compound & system & method & remark & result \\
\hline
hydroxylated α-cristobalite SiO$_{2}$(101) (single silanols, 4.9 OH/nm²) & band of the rock of CH3 bonded to C (mixed with the O-C stretch of CH2 bonded to C and O; C-C stretch of CH3 bonded to C; the 2nd highest in wavenumber of 3 such; one mode per cell) at the reacting site after the step O-H* + Hf(OEt)4 → O-Hf(OEt)3* + EtOH, cell area 1.6 nm² & r2SCAN+rVV10 & such values missed their lab check in r2SCAN+rVV10; the product may have lower forms & harmonic vibrational frequency 1115 cm-1 \\
CCO(ads) → C2(ads) + O(ads) on Al/Cu-terminated η2-CuAl(001) in the b < c < a axis setting & - & rev-vdW-DF2 & not checked against measurements & ΔE$_{r}$ (each adsorbed species calculated separately) -0.35 eV \\